{"formula": "the reaction AlClI2* → AlI2* + Cl* on Al/Cu-terminated θ-CuAl2(101)", "xc": "rev-vdW-DF2", "breaking Al-Cl bond distance at the TS [angstrom]": 3.05, "TS imaginary mode frequency with a frozen slab (absolute value) [1/cm]": 82, "net charge on the adsorbate at the saddle point (Bader partitioning) [e]": -0.41, "ΔZPE‡ (forward) [eV]": 0.00}
{"formula": "reaction AlCpCl* → Al(Cp)* + Cl* on Al-terminated Ni2Al3(10-11)", "xc": "rev-vdW-DF2", "remark": "the saddle has no imaginary mode on a rigid slab; the saddle is mainly another motion than the bond's breaking", "breaking Al-Cl bond distance at the TS [angstrom]": 2.51, "net charge on the adsorbate at the saddle point (Bader partitioning) [e]": -0.73, "ΔZPE‡ (forward) [eV]": 0.06}